DFT results

crystal & space group & system & theory & remark & result \\
\hline
SnGe3C2 & P3m1 & +1.6% biaxial strain in the (0001) plane & PET-OMAD-S (machine-learned potential) & - & strain-induced change in total energy 5.503 meV per atom; avg. in-plane stress (+ = tension) 3.226 GPa \\
GaAlNAs & P222₁, orthorhombic & - & PBEsol & - & V/N 16.0 Å3/atom \\
ordered NbAs₀.₂₅P₀.₇₅ & C2, monoclinic & +0.75% biaxial strain in the (001) plane & HSE06 & - & V/N 16.2 Å3/atom \\
CoIn2Cu & P4/mmm & - & r2SCAN & not the ground state & lowest zone-center optical phonon frequency (negative if imaginary) 98.82 1/cm \\